[LAK + Boltzmann transport with a constant relaxation time] Hg2Cd (I4/mmm, no. 139), r2SCAN-relaxed structure (remark: the same calculation in r2SCAN missed its lab check on Hall coefficients for a constant mean free path; the lattice has imaginary phonons at 295 K in one or more functionals; the mean Hall coefficient's sign depends on the scattering that is assumed): weak-field ordinary Hall coefficient at 295 K with the magnetic field along the a axis = -0.655 ×10⁻¹⁰ m³/C, low-field ordinary Hall coefficient R_H at 295 K for B ∥ c = 0.024 ×10⁻¹⁰ m³/C, direction-averaged ordinary low-field Hall coefficient R_H at 295 K (negative for electrons) = -0.428 ×10⁻¹⁰ m³/C